First-principles data

With MACE-MPA-0 (machine-learned potential), we obtain for Fe₂Pt₃Ni₃ in No. 65 (+3% uniaxial strain along [010]) an E(ε) − E(0) of 7.383 meV/atom and an applied uniaxial stress (σ > 0 for tension) of 6.056 GPa.

With PET-OMAD-S (machine-learned potential), we obtain for a 2D sheet of As (+2% biaxial strain in its plane) an E(ε) − E(0) of 5.689 meV/atom and a mean normal membrane stress (tension positive) of 1.094 N/m.

Calculations on Ni₃Ag₃Al₂ in No. 25 (+2% biaxial strain in the (001) plane) with PET-OMat-S (machine-learned potential) yield an E(ε) − E(0) of 5.084 meV/atom and an average in-plane normal stress (+ tensile, − compressive) of 2.855 GPa.

With PET-OMat-S (machine-learned potential), we obtain for NaBiTiSnO₆ in No. 146 (-3% uniaxial strain along [11-20]) an E(ε) − E(0) of 5.989 meV/atom and an applied uniaxial stress (σ > 0 for tension) of -4.809 GPa.

With MEAM (force field), we obtain for FePd in No. 194 (+1% biaxial strain in the (0001) plane) an E(ε) − E(0) of 2.455 meV/atom and an average in-plane normal stress (+ tensile, − compressive) of 2.799 GPa.

With PET-MAD-S 1.6 (machine-learned potential), we obtain for ordered Sc₀.₈₇₅In₀.₁₂₅N in No. 12 (+1% biaxial strain in the (010) plane, other dimensions held) an E(ε) − E(0) of 3.423 meV/atom and an average in-plane normal stress (+ tensile, − compressive) of 4.643 GPa.

Calculations on NaAuC2N2 in R-3 (+0.5% biaxial strain in the (0001) plane) with DFT (PBEsol) yield an E(ε) − E(0) of 0.011 meV/atom and an average in-plane normal stress (+ tensile, − compressive) of 0.152 GPa.

Calculations on a sheet of ZrTe2 (+1.5% biaxial strain in its plane) with PET-OMAD-S (machine-learned potential) yield an E(ε) − E(0) of 2.683 meV/atom and a mean normal membrane stress (tension positive) of 0.665 N/m.

With rev-vdW-DF2, we obtain for BN in No. 187 (-1% biaxial strain in the (0001) plane) an E(ε) − E(0) of 6.272 meV/atom and an average in-plane normal stress (+ tensile, − compressive) of -11.37 GPa.

Calculations on Al₃PAs₂ in No. 156 (-2.4% biaxial strain in the (0001) plane) with r2SCAN meta-GGA yield an E(ε) − E(0) of 15.28 meV/atom and an average in-plane normal stress (+ tensile, − compressive) of -4.713 GPa.

Calculations on Na₂Zn₂SiSe in No. 99 (+3% biaxial strain in the (001) plane, other dimensions held) with DFT (PBEsol) yield an E(ε) − E(0) of 9.823 meV/atom and an average in-plane normal stress (+ tensile, − compressive) of 2.650 GPa.

With SevenNet-0 (machine-learned potential), we obtain for ordered In₀.₇₅Al₀.₂₅P in No. 215 (-1.2% biaxial strain in the (001) plane) an E(ε) − E(0) of 2.122 meV/atom and an average in-plane normal stress (+ tensile, − compressive) of -1.145 GPa.

With MACE-MPA-0 (machine-learned potential), we obtain for LaIrSi₃ in No. 107 (-2.25% biaxial strain in the (110) plane, other dimensions held) an E(ε) − E(0) of 20.60 meV/atom and an average in-plane normal stress (+ tensile, − compressive) of -8.387 GPa.

Calculations on LuYO₃ in No. 156 (-0.5% uniaxial strain along [11-20]) with AM05 yield an E(ε) − E(0) of 0.065 meV/atom and an applied uniaxial stress (σ > 0 for tension) of -0.309 GPa.

With DFT (PBE), we obtain for IrCu₃Al₈ in No. 21 (+2% biaxial strain in the (001) plane) (remark: doubtful) an E(ε) − E(0) of 6.545 meV/atom.

With PBE+D3(BJ), we obtain for InGa₂Al₂Sb₅ in No. 44 (+2% biaxial strain in the (100) plane) an E(ε) − E(0) of 7.778 meV/atom and an average in-plane normal stress (+ tensile, − compressive) of 1.990 GPa.